compound	space group	system	method	remark	result
TiC	Fm-3m	Au on C's site	r2SCAN	-	net Bader charge of gold -0.82 e; atomic magnetic moment of gold 0.0 μ_B; Ω$_{rel}$ 17.5 Å3; d$_{min}$(Au-Ti) 2.44 Å; d$_{min}$(Au-C) 3.07 Å
Os$_{2}$Al$_{3}$	I4/mmm	r2SCAN structure	PBEsol + Boltzmann transport with a constant mean free path	the same calculation in r2SCAN missed its lab check; so anisotropic that a polycrystal's value can lie far from the mean	apparent carrier density 1/(e·abs(⟨R$_{H}$⟩)) at 295 K 2.00 ×10²² cm⁻³; μ$_{H}$(295 K) per nm of mean free path 2.04 cm² V⁻¹ s⁻¹
amorphous SiO2 with 4.1 OH per nm²	-	gain peak (mostly the symmetric C-H stretch of CH3 bonded to C) in the infrared difference spectrum (after less before, reacting groups only, field normal to the surface, 20 cm-1 line width) of the step O-H* + Si(nPr)Cl3 → O-Si(nPr)Cl2* + HCl, 1.5 nm² cell	r2SCAN+rVV10	such values missed their lab check in r2SCAN+rVV10; one small patch, and a learned potential made the glass; the product may have lower forms	vibrational frequency in the harmonic approximation 3023 1/cm
bare W(110)	-	reaction Hf(OiPr)4 → Hf(OiPr)3* + OiPr* (Hf(OiPr)4 = tetraisopropoxohafnium) at a full inhibitor layer of bis(dimethylamino)dimethylsilane (bound by SiMe2(NMe2)2 → SiC4H12N* + C2H6N*; 1.3 per nm²), less one molecule per cell,, 1.48 nm² cell, gas at 10 Pa	transition-state theory on optB88-vdW//r2SCAN+rVV10	not checked against measurements; with estimated vibrations	Arrhenius activation energy of the reaction from the adsorbed state at 250 °C 0.44 eV; log10[k(250 °C)/s⁻¹] for the adsorbed precursor state reacting 8.9; log10(k$_{rev}$/s⁻¹) at 250 °C 12.0; log10 of the forward rate per site in s⁻¹ at 250 °C, ignoring the reverse reaction 4.1
sapphire (alumina)	-	pair made of a native oxygen interstitial and a hydrogen interstitial ($\mathrm{O_{i}}$–$\mathrm{H_{i}}$), charge -1, C1 symmetry, local vibrational mode: the 5th highest of 5	r2SCAN	its lab check passed, but had no case like this; may lie within the host's longitudinal optical band	Δω$_{harm}$ (¹⁶O → ¹⁸O at the defect O) -7.0 1/cm
Cu (111), bare	-	reaction Hf(NMe2)4 → C8H23HfN4* + H* (by C-H scission; Hf(NMe2)4 = tetrakis(dimethylamido)hafnium) at a full inhibitor layer of CF3COOH (bound by CF3COOH → C2O2F3* + ½ H2; 6.1 per nm²), 1.48 nm² cell	optB88-vdW//r2SCAN+rVV10	not checked against measurements; a higher saddle may lie on the way; a surface atom is drawn up, over an unknown barrier; an unconfirmed saddle; the adsorbed precursor is ionized, so this holds only at about one per cell; the inhibitors move aside, over an unknown barrier	activation energy E$_{a}$ referenced to the adsorbed state 3.04 eV
gas-phase reaction Zn(CH$_{3}$)$_{2}$ + HI → Zn(CH$_{3}$)I + CH$_{4}$	-	-	transition-state theory with Eckart tunneling on ωB97M-V//ωB97X-D3(BJ)	this method missed its lab check on rates	log10 of the reaction efficiency k/k$_{coll}$ at 100 °C in the high-pressure limit -8.4; log10 of the reaction efficiency k/k$_{coll}$ at 200 °C in the high-pressure limit -7.3; log10 of the reaction efficiency k/k$_{coll}$ at 300 °C in the high-pressure limit -6.6; log10 of the reaction efficiency k/k$_{coll}$ at 400 °C in the high-pressure limit -6.0
MoO$_{2}$Cl$_{2}$(ads) → MoOCl$_{2}$(ads) + O(ads) on tetragonal MoSi$_{2}$(112) (Si termination, Si precoverage 16.9 nm⁻²)	-	1.24 nm² cell	harmonic transition-state theory on rev-vdW-DF2	this method missed its lab check on clean surfaces' barriers; the surface itself rearranges; the layer rearranges into a lower form than its reference; the layer has a lower arrangement that the search missed; the saddle has no imaginary mode on a rigid slab; counts from the reactant's rearranged layer; the top may be too high, as its layer is in a higher form than the reactant's; the saddle is mainly another motion than the bond's breaking; may be too fast, as any rise to the separated fragments isn't counted; further bonds break past the saddle	decadic logarithm of the forward rate coefficient in s⁻¹ at 200 °C 9.8; decadic logarithm of the forward rate coefficient in s⁻¹ at 300 °C 10.1; decadic logarithm of the forward rate coefficient in s⁻¹ at 400 °C 10.2
a rearranged form of bare monoclinic HfO2(001), after replacing 2.8 O per nm² by 2 Cl each	-	1.05 nm² cell	r2SCAN+rVV10	a rebuilt layer, which a real surface needn't reach	⟨q$_{Bader}$⟩, added Cl, CN_Hf = 2 -0.69 e; average Cl-Hf distance for added Cl with 2 bonded Hf neighbors 2.615 Å
ordered Sc$_{0.125}$Al$_{0.875}$N	Cm	carbon at the nitrogen position ($\mathrm{C_{N}}$), an ordered alloy, on the 4b site with 3 Al + 1 Sc neighbours at a mean 1.91 Å, with the pure elements as reservoirs	rev-vdW-DF2 with HSE06 band edges	not checked against measurements	defect formation energy at mid-gap 4.30 eV; most stable charge state with the Fermi level at midgap -1 e
In-Ga-Zn oxide (amorphous, 1:1:4 metal atomic ratio)	-	O atom (of a hydroxyl; neighbours Ga at 1.99 Å (which has 5 O), Zn at 2.01 Å (4 O), Zn at 2.18 Å (5 O); H at 0.979 Å; 0.98 Å from the defect) at interstitial H (charge +1; as a hydroxyl; nearest metals Zn at 2.4 Å, Ga at 2.5 Å, Zn at 2.7 Å, Zn at 2.7 Å and Zn at 2.7 Å)	LAK with a full core hole on r2SCAN geometries	such values missed their lab check; a learned potential made the glass; includes a lasting rearrangement of the glass	O K-edge XAS onset shift vs. the same atom in the defect-free structure 1.63 eV; O K-edge NEXAFS centroid shift referenced to the same atom without the defect 1.16 eV
fcc iridium	-	iridium-vacancy-assisted migration of iridium-site zinc, path: the lowest for long-range travel	PBEsol	this method missed its lab check	migration volume (positive if pressure raises the barrier) 2.1 Å3; biaxial strain sensitivity of the activation energy for migration, (111) plane, tension positive, signed minimum over orientations -132 meV/%; biaxial strain sensitivity of the activation energy for migration, (111) plane, tension positive, signed maximum over orientations -48 meV/%; (∂E$_{m}$/∂ε)_min over orientations, uniaxial stress along [100], tension positive -148 meV/%; maximum strain derivative of the migration barrier over orientations, uniaxial stress along [100] (tensile strain positive) 42 meV/%
CH$_{3}$CH* dissociation to CH$_{3}$C* + H* at the (211) surface of rhodium	-	-	RPBE//rev-vdW-DF2	not checked against measurements	ΔE of reaction with adsorbates at infinite separation -0.47 eV
the gas-phase reaction Zr(OMe)4(NMe3) → Zr(OMe)4 + NMe3	-	-	a collision-limit estimate on CCSD(T)//PBE0-D3(BJ)	not checked against measurements	log10 of an upper bound on the high-pressure rate constant in s⁻¹ at 200 °C 8.7; log10 of an upper bound on the high-pressure rate constant in s⁻¹ at 300 °C 10.1; log10 of an upper bound on the high-pressure rate constant in s⁻¹ at 400 °C 11.1
a shorted capacitor of polar (Pca21) ZrO2 (111) between W(111) electrodes	-	6 cation planes thick, bcc W strained to fit the film, abrupt single-domain model, polarization counted from cubic fluorite	r2SCAN+rVV10	not checked against measurements; the electrode is strained by up to 7.2%	ratio of the out-of-plane polarization in the middle of the film to that of the bulk 110 %
SiO2 on Si(111)	-	O atom (bonded to 2 Si at 1.62 to 1.64 Å with an angle of 120°; 1.6 Å from the defect's centre; 4.4 Å into the amorphous SiO2 from the interface) at a Si dangling bond (backed by three O) (charge 0; spin moment 1 μB; 4.8 Å into the amorphous SiO2 from the interface) in a stack	HSE06 ΔSCF	atoms' shifts narrowly missed their lab check; one small model of the interface; the mean of any spin-split line	ΔE$_{B}$(O 1s) referenced to the average line position inside the a-SiO$_{2}$ layer without the defect -0.49 eV